Nb diffusion in the Mo bulk | r²SCAN (remark: this method missed its lab check) | energy of the substitutional Nb above the most stable state of Nb there 0.00 eV | energy of the pair of substitutional Nb and a vacancy on Mo sites above the most stable state of Nb there 3.05 eV